Compound & Space group & System & Functional & Remark & Result \\
\hline
solid SeOF2 & - & molecular crystal, space group Pca21, 4 formula units per primitive cell & r²SCAN+rVV10//rev-vdW-DF2 & the same calculation in rev-vdW-DF2 missed its lab check on differences between like compounds; melting and decomposition are ignored; the crystal's bond lengths may be wrong, to judge by measurements & log₁₀(P$_{sat}$/Pa) at -50 °C -2.5; log₁₀(P$_{sat}$/Pa) at 0 °C 0.6; log₁₀(P$_{sat}$/Pa) at 25 °C 1.7; log₁₀(P$_{sat}$/Pa) at 50 °C 2.7; temperature giving 1 Torr saturation vapor pressure over the solid 307 K \\
CuAu-I AlGaAs$_{2}$ & - & Fe on the Al site, an ordered alloy & HSE06 & this method missed its lab check & highest stable charge state 0.00 e; minimum stable charge state -1 e \\
HCOOH* → COOH* + H* on Ir(211) precovered with 9.1 CO/nm² & - & 1.09 nm² cell & harmonic transition-state theory on RPBE//rev-vdW-DF2 & any barrier to entering the layer is left out & log10 γ (reaction probability per gas-phase collision with the surface, no blocking by the layer, 300 °C) -17.2 \\
cubic In$_{2}$O$_{3}$ & - & N on the O site complexed with an In vacancy, on the In site with 6 O neighbours at a mean 2.19 Å, net spin 1 μB at charge +3 and 0 μB at charge +2 & HISS & it has rearranged away from the named sites; one charge is never the lowest (negative U); the same atoms are lower as another defect & mass-weighted structural difference ΔQ = (Σ m$_{i}$ ΔR_i²)^½ between charge states +3 and +2 3.12 amu^½ Å; ΔR$_{max}$ between charge states +3 and +2 0.18 Å \\
4-layer GaS slab stacked AbbA BaaB AccA CaaC from bottom to top & - & sites lettered from the bottom, anions in capitals & HSE06 on r²SCAN+rVV10 geometries & not checked against measurements & CBM weight on layer 1 from the bottom 14 %; CBM weight on layer 2 from the bottom 35 %; CBM weight on layer 3 from the bottom 35 %; CBM weight on layer 4 from the bottom 16 % \\
amorphous Ga-Zn mixed oxide with a molar Ga-to-Zn ratio of 2:1 & - & O atom (bonded to 2 Ga and 1 Zn; 3.11 Å from the defect) at interstitial H (charge -1; as a hydroxyl; nearest metals Ga at 2.5 Å, Zn at 2.6 Å, Ga at 2.7 Å, Zn at 2.7 Å and Zn at 2.9 Å) & HSE06 on r²SCAN geometries & such values missed their lab check; a learned potential made the glass; metals trap two of the electrons; includes a lasting rearrangement of the glass & ¹⁷O quadrupole coupling constant (C_Q) 5.29 MHz \\
rearranged form of amorphous SiO2 with free OH, then modified (added HF: 5.5 per nm²) & - & recoil ejection of SiF2(OH) from the surface, kick along the outward normal to the group SiF2(OH) as a whole, which has 1 Si-O bond to the surface and whose Si lies 1.40 Å below the highest atom, 1.45 nm² cell at 0 K & r²SCAN & a learned potential made the glass & initial length of the Si–O bond to the surface 1.61 Å; Si-O interatomic distance within the group, before the kick 1.60 Å; average intra-group Si-F bond length before the kick 1.58 Å; O-H interatomic distance within the group, before the kick 1.03 Å; pre-recoil total Bader charge of the fragment 0.78 e; q(Si) of the kicked atom (Bader partitioning, before recoil) 3.25 e \\
Cu & Fm$\bar{3}$m, no. 225 & pair of substitutional Ru and Ti atoms on the Cu sublattice, 108-site supercell, 3.61 Å apart, on lattice sites 3.57 Å apart, sharing 4 host neighbours & r²SCAN & - & local magnetic moment on Ru 0.00 Bohr magnetons; local magnetic moment on Ti 0.00 Bohr magnetons \\